crystal & system & theory & remark & thermodynamic energy threshold E_thr at 0 K [eV] \\
\hline
gas-phase DEA reaction GaH2Cl + e⁻ → GaH2 + Cl⁻ & - & PBE0-D3(BJ)//ωB97X-D3(BJ) & not checked against measurements & 0.99 \\
gas-phase dissociative ionization e⁻ + pyrazole → C3H3N2⁺ (SMILES C1=C[N]N=C1) + H + 2 e⁻ & - & B2GP-PLYP-D3(BJ)//ωB97X-D3(BJ) & this method's mean absolute error is over its lab check's limit & 14.07 \\
gas-phase dissociative ionization e⁻ + 4-MeOC6H4NH2 → C7H7O⁺ (SMILES COc1cc[c]cc1) + NH2 + 2 e⁻ & parent molecule: 4-methoxyaniline & r²SCAN-D4//ωB97X-D3(BJ) & a ground state's spin is unsure & 12.12 \\
dissociative electron ionisation of an isolated GeClBr3 molecule giving neutral GeBr3, Cl⁺ and 2 outgoing electrons & - & r²SCAN-D4//ωB97X-D3(BJ) & not checked against measurements & 16.57 \\
gas-phase dissociative ionization e⁻ + SnCl2(OMe2) → SnCl2⁺ + Me2O + 2 e⁻ & - & ωB97M-V//ωB97X-D3(BJ) & not checked against measurements & 10.70 \\
gas-phase DEA reaction ClF4 + e⁻ → ClF3 + F⁻ & - & CCSD(T)//ωB97X-D3(BJ) & not checked against measurements & -2.92 \\
gas-phase ion-pair formation e⁻ + TiEtCl → TiEt⁺ (rearranged) + Cl⁻ + e⁻ & - & CCSD(T)//ωB97X-D3(BJ) & not checked against measurements & 7.61 \\
gas-phase DEA reaction OsOF4 + e⁻ → OsF4 + O⁻ & - & B2GP-PLYP-D3(BJ)//ωB97X-D3(BJ) & not checked against measurements; a ground state's spin is unsure & 3.71 \\
dissociative electron attachment to gas-phase PH2Cl yielding PH2⁻ + Cl & - & ωB97M-V//ωB97X-D3(BJ) & not checked against measurements & 2.15 \\
gas-phase dissociative electron attachment e⁻ + GeMe3(SiMe3) → GeMe2(SiMe3) + CH3⁻ & - & B2GP-PLYP-D3(BJ)//ωB97X-D3(BJ) & not checked against measurements & 3.28 \\
dissociative electron ionisation of an isolated VCl3(SH) molecule giving neutral VCl2(SH), Cl⁺ and 2 outgoing electrons & - & r²SCAN-D4//ωB97X-D3(BJ) & not checked against measurements & 16.61 \\
dissociative electron ionisation of isolated Mo(O2CH)2 (products: Mo(O2CH), rearranged O2CH⁺, 2 e⁻) & - & PBE0-D3(BJ)//ωB97X-D3(BJ) & not checked against measurements & 12.91 \\
the gas-phase dissociative ionization e⁻ + PMe2(NEt2) → PMe(NEt2)⁺ + CH3 + 2 e⁻ & - & ωB97M-V//ωB97X-D3(BJ) & not checked against measurements & 8.95 \\
gas-phase dissociative electron attachment e⁻ + SnMe3(OH) → SnMe2(OH)⁻ + CH3 & - & CCSD(T)//ωB97X-D3(BJ) & not checked against measurements & 1.04 \\
gas-phase dissociative electron attachment e⁻ + CH2tBu → CH3C(CH)(CH3)2 + H⁻ & parent molecule: neopentyl radical & CCSD(T)//ωB97X-D3(BJ) & not checked against measurements; a ground state's spin is unsure & 3.88 \\
dissociative electron attachment to gas-phase HfOBr2 yielding HfOBr⁻ + Br & - & PBE0-D3(BJ)//ωB97X-D3(BJ) & not checked against measurements & 2.45 \\
gas-phase dissociative ionization e⁻ + dmae → (CH3)2NCH2CH2 + O⁺ + 2 e⁻ & parent molecule: 2-dimethylaminoethoxyl radical & ωB97M-V//ωB97X-D3(BJ) & not checked against measurements; unsure, as CCSD(T) disagrees & 17.84 \\
gas-phase DEA reaction VOF3 + e⁻ → VF3 + O⁻ & - & PBE0-D3(BJ)//ωB97X-D3(BJ) & not checked against measurements & 3.94 \\
the gas-phase dissociative electron attachment e⁻ + InCl2(OH) → InCl(OH)⁻ + Cl & - & r²SCAN-D4//ωB97X-D3(BJ) & not checked against measurements & 0.82 \\
ion-pair process e⁻ + SiF3(NiPr2)(g) → SiF3⁻(g) + NiPr2⁺(g, rearranged) + e⁻ & - & B2GP-PLYP-D3(BJ)//ωB97X-D3(BJ) & not checked against measurements & 7.24 \\
the gas-phase ion-pair formation e⁻ + WOF4(AsH3) → WOF3(AsH3)⁺ + F⁻ + e⁻ & - & B2GP-PLYP-D3(BJ)//ωB97X-D3(BJ) & not checked against measurements & 9.20 \\
dissociative electron ionisation of an isolated GeOCl molecule giving neutral GeO, Cl⁺ and 2 outgoing electrons & - & B2GP-PLYP-D3(BJ)//ωB97X-D3(BJ) & not checked against measurements & 13.99 \\
dissociative electron attachment to gas-phase SiOCl(OH) yielding SiO(OH)⁻ + Cl & - & CCSD(T)//ωB97X-D3(BJ) & not checked against measurements & 1.89 \\
gas-phase DEA reaction ZrCl(NH2) + e⁻ → Zr(NH2) + Cl⁻ & - & CCSD(T)//ωB97X-D3(BJ) & not checked against measurements; a ground state's spin is unsure & 1.51 \\
the gas-phase dissociative ionization e⁻ + ZrBr3 → ZrBr2⁺ + Br + 2 e⁻ & - & ωB97M-V//ωB97X-D3(BJ) & not checked against measurements & 11.63 \\
gas-phase dissociative electron attachment e⁻ + SiCl2(OMe) → SiCl(OMe) + Cl⁻ & - & B2GP-PLYP-D3(BJ)//ωB97X-D3(BJ) & not checked against measurements & -0.82 \\
gas-phase DEA reaction TaCl3(OH) + e⁻ → TaCl2(OH) + Cl⁻ & - & ωB97M-V//ωB97X-D3(BJ) & not checked against measurements; a ground state's spin is unsure; spin-contaminated & 0.62 \\
dipolar dissociation (DD) channel e⁻ + FeI2(CO)3 → I⁻ + [FeI(CO)3]⁺ + e⁻ (gas phase) & - & PBE0-D3(BJ)//ωB97X-D3(BJ) & not checked against measurements; a ground state's spin is unsure & 6.46 \\
the gas-phase dissociative electron attachment e⁻ + SiH2(SH) → SiH2⁻ + SH & - & CCSD(T)//ωB97X-D3(BJ) & not checked against measurements & 1.73 \\
gas-phase DEA reaction YCl3(AsH3) + e⁻ → YCl2(AsH3) + Cl⁻ & - & r²SCAN-D4//ωB97X-D3(BJ) & not checked against measurements & 2.11 \\
gas-phase dissociative ionization e⁻ + MgH(NHMe) → MgH⁺ + NHMe + 2 e⁻ & - & B2GP-PLYP-D3(BJ)//ωB97X-D3(BJ) & not checked against measurements & 10.16 \\
gas-phase dissociative ionization e⁻ + ZnMe2(PMe3) → ZnMe2 + PMe3⁺ + 2 e⁻ & - & B2GP-PLYP-D3(BJ)//ωB97X-D3(BJ) & not checked against measurements & 7.98 \\